DFT results

Task: estimate the r2SCAN+rVV10 result for BeAu<sub>5</sub>VSb<sub>3</sub> [#123].
Answer: formation energy 0.1 eV/atom

Task: estimate the r2SCAN+U+rVV10 result for SnTiFeO<sub>6</sub> [#113].
Answer: formation energy -2.2 eV/atom

Q: What does r2SCAN+rVV10 give for Au<sub>4</sub>S [#2]?
A: The formation energy is 0.0 eV/atom.

Task: estimate the r2SCAN+U+rVV10 result for MnInO<sub>5</sub>As [#2].
Answer: formation energy -1.8 eV/atom

Q: What does r²SCAN give for WRhYO<sub>6</sub> [#163]?
A: The formation energy is -2.4 eV/atom.

Task: estimate the r²SCAN result for AlTi2N3 [P3m1].
Answer: formation energy -1.8 eV/atom

Q: What does r2SCAN+rVV10 give for ZnLa<sub>2</sub>O<sub>4</sub> [#19] (spin polarization neglected)?
A: The formation energy is -3.1 eV/atom.

Task: estimate the r2SCAN+U result for CrFeCuAgO<sub>4</sub> [#10].
Answer: formation energy -1.5 eV/atom

Task: estimate the r²SCAN result for NiHf<sub>4</sub>B [#12].
Answer: formation energy -0.4 eV/atom

Q: What does r2SCAN+rVV10 give for RuNF<sub>2</sub> [#14]?
A: The formation energy is -1.3 eV/atom.

Task: estimate the r²SCAN result for Pt<sub>9</sub>Si [#63].
Answer: formation energy -0.1 eV/atom

Q: What does r²SCAN give for CrGa4Ge [C2/m]?
A: The formation energy is 0.0 eV/atom.

Q: What does r2SCAN+U give for TiAl<sub>2</sub>InO<sub>6</sub> [#33]?
A: The formation energy is -2.9 eV/atom.

Task: estimate the r²SCAN result for Rh<sub>2</sub>Mo [#63].
Answer: formation energy -0.3 eV/atom

Task: estimate the r²SCAN result for Nb<sub>2</sub>RuO<sub>6</sub> [#60].
Answer: formation energy -2.3 eV/atom

Task: estimate the r²SCAN result for BiTa<sub>7</sub> [#210] (spin polarization neglected).
Answer: formation energy 0.0 eV/atom

Q: What does r2SCAN+U give for CrOsO4 [Pnc2]?
A: The formation energy is -1.7 eV/atom.

Q: What does r²SCAN give for MnMo<sub>6</sub>Ti [#166]?
A: The formation energy is 0.0 eV/atom.

Task: estimate the r2SCAN+rVV10 result for RuNa<sub>4</sub>H<sub>6</sub> [#167] (spin polarization neglected).
Answer: formation energy -0.3 eV/atom

Q: What does r²SCAN give for MoPdBa<sub>2</sub>Te<sub>4</sub> [#1]?
A: The formation energy is -1.1 eV/atom.

Task: estimate the r²SCAN result for ScSi [#225].
Answer: formation energy -0.4 eV/atom

Q: What does r²SCAN give for Sr<sub>2</sub>SbF [#122]?
A: The formation energy is -2.1 eV/atom.

Q: What does r2SCAN+U+rVV10 give for VSn<sub>3</sub>O<sub>5</sub> [#99]?
A: The formation energy is -1.8 eV/atom.

Q: What does r²SCAN give for MnInAl2 [I4/mcm]?
A: The formation energy is 0.1 eV/atom.